First-principles data

Calculations on an isolated Ag⁰–I⁰ atom pair (lowest electronic state found, head-on collision, vs. center-of-mass energy) with scalar-relativistic Hartree-Fock (remark: not checked against measurements) yield a distance of closest approach (at 1 eV) of 2.076 Å, a distance of closest approach (at 3 eV) of 1.964 Å, a distance of closest approach (at 10 eV) of 1.757 Å, a distance of closest approach (at 30 eV) of 1.514 Å, a distance of closest approach (at 100 eV) of 1.237 Å and a distance of closest approach (at 300 eV) of 0.993 Å.

With DFT-PBEsol, we obtain for wurtzite AlN with Mg on 33.3% of the cation sites and Ta on 16.7% of the cation sites (stress-free, one quasi-random Al24Mg16Ta8N48 cell) (remark: the same calculation in r2SCAN+rVV10 missed its lab check; functionals disagree widely) an electromechanical coupling kt² of 44.6 %.

Calculations on a shorted capacitor of tetragonal (P4mm) PbTiO3 (001) between TiN(001) electrodes (17 cation planes thick, ending in PbO, rock-salt TiN strained to fit the film, abrupt single-domain model, planes counted from the interface that the polarization points away from) with r²SCAN+rVV10 (remark: not checked against measurements; the electrode is strained by up to 8.1%) yield a density of states at the Fermi level in cation plane 7 of 0.0015 per eV per cation, a density of states at the Fermi level in cation plane 8 of 0.12 per eV per cation, a density of states at the Fermi level in cation plane 9 of 0.0014 per eV per cation, a density of states at the Fermi level in cation plane 10 of 0.12 per eV per cation, a density of states at the Fermi level in cation plane 11 of 0.0021 per eV per cation and a density of states at the Fermi level in cation plane 12 of 0.19 per eV per cation.

With DFT-PBEsol, we obtain for the band of the O-H stretch of OH bonded to Hf (one mode per cell) at the reacting site after the step Mo(CO)6 → Mo(CO)5* + CO on hydroxylated m-HfO₂(1̄11) with 2.3 terminal and 2.3 bridging OH groups per nm² (1.3 nm² supercell) (remark: not checked against measurements; the product may have lower forms) an infrared intensity (per cell, field normal to the surface) of 7.6 km/mol.